Calculated properties

[DFT (PBEsol)] (101) surface of α-cristobalite SiO₂ with 4.9 Q³ silanols/nm², band of the symmetric N-C stretch of CH3 bonded to N (2 modes per cell) at the reacting site before the step O-Hf(C5H5)(NMe2)2* → O-HfH(C5H5)(NMe2)* + MeN=CH2 (earlier: HfCp(NMe2)3 binds at O-H and loses NMe2 as HNMe2), simulation cell of 1.6 nm² (remark: such values missed their lab check in r2SCAN+rVV10): intensity-weighted ⟨ν̃_harm⟩ = 938 cm-1